Computed values

When H absorbed interstitially just beneath the Al3Sc(111) surface with Al/Sc termination (the most weakly bound atom of an adsorbed layer of 10.3 H atoms/nm² (9 per cell), with the others left on the surface, most stable site 2.15 to 4.3 Å deep) is calculated with RPBE on rescaled rev-vdW-DF2 geometries (remark: the same calculation in rev-vdW-DF2 missed its lab check on pure metals), the energy referenced to hydrogen adsorbed on the surface is 0.69 eV.
When hydrogen interstitial in the subsurface region of θ-CuAl2(001) (Al-terminated) (the most weakly bound atom of an adsorbed layer of 9.6 H atoms/nm² (7 per cell), with the others left on the surface, most stable site up to 2.15 Å deep) is calculated with rev-vdW-DF2 (remark: this method missed its lab check on pure metals), the energy referenced to hydrogen adsorbed on the surface is 0.27 eV.
We ran BEEF-vdW on rescaled rev-vdW-DF2 geometries on atomic hydrogen incorporated interstitially just below the (110)-oriented Mo surface (the most weakly bound atom of an adsorbed layer of 10.7 H atoms/nm² (6 per cell), with the others left on the surface, most stable site 2.15 to 4.3 Å deep) (remark: the same calculation in rev-vdW-DF2 missed its lab check on pure metals) and found that its energy referenced to hydrogen adsorbed on the surface is 1.25 eV.
We ran r²SCAN+rVV10 on rescaled rev-vdW-DF2 geometries on subsurface interstitial H under the Ni-terminated δ-Ni2Si(100) surface (axes b < a < c, 1.9 H atoms/nm², most stable site 2.15 to 4.3 Å deep) (remark: the same calculation in rev-vdW-DF2 missed its lab check on pure metals) and found that its energy referenced to hydrogen adsorbed on the surface is 1.24 eV.
When atomic hydrogen incorporated interstitially just below the (110)-oriented W surface (the most weakly bound atom of an adsorbed layer of 15.8 H atoms/nm² (9 per cell), with the others left on the surface, most stable site up to 2.15 Å deep) is calculated with BEEF-vdW on rescaled rev-vdW-DF2 geometries (remark: the same calculation in rev-vdW-DF2 missed its lab check on pure metals; metastable, as a structure with another adatom moved lies lower), the energy referenced to hydrogen adsorbed on the surface is 1.21 eV.
We ran rev-vdW-DF2 on subsurface H interstitial at the Si-terminated CoSi2(111) surface (the most weakly bound atom of an adsorbed layer of 10.1 H atoms/nm² (5 per cell), with the others left on the surface, most stable site 2.58 to 5.16 Å deep) (remark: this method missed its lab check on pure metals; the thin clean slab is slightly more stable with its upper planes slid) and found that its energy referenced to hydrogen adsorbed on the surface is 1.20 eV.
When atomic hydrogen incorporated interstitially just below the (111)-oriented Ir surface (the most weakly bound atom of an adsorbed layer of 15.5 H atoms/nm² (9 per cell), with the others left on the surface, most stable site up to 2.15 Å deep) is calculated with RPBE on rescaled rev-vdW-DF2 geometries (remark: the same calculation in rev-vdW-DF2 missed its lab check on pure metals), the energy referenced to hydrogen adsorbed on the surface is 0.99 eV.
We ran r²SCAN+rVV10 on rescaled rev-vdW-DF2 geometries on subsurface H interstitial at the Al-terminated RuAl(100) surface (the most weakly bound atom of an adsorbed layer of 9.8 H atoms/nm² (7 per cell), with the others left on the surface, most stable site 2.15 to 4.3 Å deep) (remark: the same calculation in rev-vdW-DF2 missed its lab check on pure metals) and found that its energy referenced to hydrogen adsorbed on the surface is 0.77 eV.